1. gadolinium indium oxide Gd3InO6 (R-3): DFT-HSE06 formation energy -3.07 eV/atom
2. Co2GeP (P21/c): DFT-r2SCAN formation energy -0.38 eV/atom
3. Tb3Cu4Sn4 intermetallic (Immm): r2SCAN+rVV10 formation energy -0.61 eV/atom
4. CaGaGeH (P3m1): DFT-r2SCAN formation energy -0.53 eV/atom
5. calcium thorium nitride CaTh3N4 (Pm-3m): DFT-r2SCAN formation energy -1.67 eV/atom
6. Li4Ca2MgSi2N6 (C2/m): DFT-r2SCAN formation energy -1.14 eV/atom
7. FeGaSn intermetallic (Fddd): DFT-r2SCAN formation energy 0.06 eV/atom
8. perovskite YRuO3: DFT-r2SCAN formation energy -2.44 eV/atom
9. TaNb2W2 intermetallic (Cmcm): DFT-r2SCAN formation energy -0.05 eV/atom
10. Fe2Pt intermetallic (I41/amd): DFT-r2SCAN formation energy -0.22 eV/atom
11. cesium tin iodide Cs2SnI6 (Fm-3m): r2SCAN+rVV10 formation energy -1.08 eV/atom
12. barium aluminum nitride Ba3Al3N5 (P-1): r2SCAN+rVV10 formation energy -1.24 eV/atom
13. Mg2TaN3 (Cmc21): DFT-r2SCAN formation energy -1.27 eV/atom
14. rubidium manganese oxide Rb2Mn3O4 (C2/c): r2SCAN+U formation energy -1.79 eV/atom
15. Cs2Al2Sb2O7 (P-3m1): DFT-r2SCAN formation energy -2.33 eV/atom
16. rubidium lithium vanadium sulfide Rb2LiVS4 (Fddd): DFT-r2SCAN formation energy -1.39 eV/atom